First-principles data

formula & space group & method & remark & net moment [μB/atom] \\
\hline
CuPt-ordered GaInP$_{2}$ & - & HSE06+D3 & - & 0.00 \\
Fe$_{3}$U$_{2}$Si & P6$_{3}$/mmc & r2SCAN & - & 0.25 \\
NiAs2O4 & P42/mbc & r2SCAN & - & 0.00 \\
Sn$_{2}$AgSe$_{3}$ & Immm & r²SCAN+rVV10 & - & 0.00 \\
NiRh6Ga5 & Immm & r2SCAN & - & 0.00 \\
Rh$_{2}$Sc$_{3}$Ge$_{3}$ & Cmcm & r2SCAN & - & 0.00 \\
Al$_{2}$SbP & P$\bar{4}$m2 & HSEsol & - & 0.00 \\
Ni$_{9}$MgLa$_{2}$ & R3m & r2SCAN & the magnetic order is undecided & 0.17 \\
Nb$_{5}$NaK$_{4}$O$_{15}$ & Pm & r²SCANh & - & 0.00 \\
Bi5Ir2O12 & C2/m & r²SCAN+rVV10 & the magnetic order is undecided & 0.00 \\
InN & - & r2SCAN & - & 0.00 \\
GaKTe$_{2}$ & I$\bar{4}$2d & r²SCANh & - & 0.00 \\
HgMg$_{2}$Se$_{3}$ & Cc & r²SCAN+rVV10 & - & 0.00 \\
Sc2ReSi2 & C2/m & r2SCAN & - & 0.00 \\
MgCd3S4 & P-43m & HSE06 & - & 0.00 \\
Zr$_{6}$ON$_{2}$ & P$\bar{3}$1m & r2SCAN & - & 0.00 \\